AlZnNi4Zr2 (11-20) in P-3m1, 10.1 Å film by r2SCAN => electron work function 4.32 eV
AlYLaMg (110) in F-43m, 5.3 Å film by r2SCAN => electron work function 3.16 eV
TaPdNiTe3, neutral Ta vacancy in a sheet, 36-atom cell by r2SCAN => electron work function 4.70 eV
Ru2Co3 in C2/m, (100) surface, 3.6 Å film by PBEsol => electron work function 4.88 eV
Al2AgCo (10-10) in P-3m1, 9.8 Å film by r2SCAN => electron work function 4.31 eV
In3Ti4Hf2 (100) in C2/m, 20.7 Å film by PBEsol => electron work function 3.86 eV
Cu2MoTi3 (110) in P4/mmm, 8.9 Å film by SG4 => electron work function 4.31 eV
AlLaSi2 (11-20) in P-3m1, 10.4 Å film by rev-vdW-DF2 => electron work function 3.73 eV
ordered InP0.2As0.8 (100) in I4/mmm, 7.9 Å film by r2SCAN => electron work function 4.87 eV
Ni3Pt4Ta2, slab model of the (001) surface, about 8 Å thick (on the ordered crystal's own axes), with Cu for the outermost Ni by HSE06 => electron work function 4.98 eV
AlPd3 (101) in I4/mcm, 6.7 Å film by HISS => electron work function 4.78 eV
Au2Zr, slab model of the (110) surface, about 10 Å thick, with Ag for the outermost Au by r2SCAN => electron work function 4.40 eV
inverse Heusler Mn2CoGa in F-43m, (110) surface, 6.0 Å film by PBEsol (remark: doubtful) => electron work function 4.76 eV
RuCr2V3 (101) in P4/mmm, 11.0 Å film by PBEsol => electron work function 3.96 eV
4H-metallic silver (10-11), 4.2 Å film by MS-PBEl => electron work function 4.44 eV; vs lab value: Ag (Fm-3m): work function 4.7 eV (clean surface)
Al3PdCa3Ge2 (10-10) in P-62m, 18.0 Å film by WC => electron work function 2.44 eV